Q: What does HSE06 give for N on O's site next to interstitial H in MgO (Fm-3m) (charge -1, spin 1/2, about Cs symmetry, nucleus: H with 4 Mg at 1.85 to 1.88 Å and 4 O at 1.91 to 1.98 Å, part of the defect and with the most spin) (remark: this charge is never the stable one)?
A: The isotropic ¹H hyperfine coupling a is 1207 MHz, the axial ¹H hyperfine coupling b (A∥ = a + 2b) is 1.68 MHz, the net spin on the atom (in its Voronoi cell) is 0.508 electrons, the net s spin on the atom (in its PAW sphere) is 0.309 electrons and the net p spin on the atom (in its PAW sphere) is 0.001 electrons.

Q: What does RPBE ΔSCF on r2SCAN+rVV10 geometries give for a C atom (bonded to O and Co, and to 3 Co of the surface; one of 2 alike) of intact adsorbed CoCp(CO)2 on clean Co(0001) surface (areal coverage of 1.19 per square nanometer) (remark: not checked against measurements)?
A: The core-level C 1s binding-energy shift (relative to C bonded to O and Co in gaseous CoCp(CO)2, after adding the adsorbate-free surface's work function) is -2.38 eV.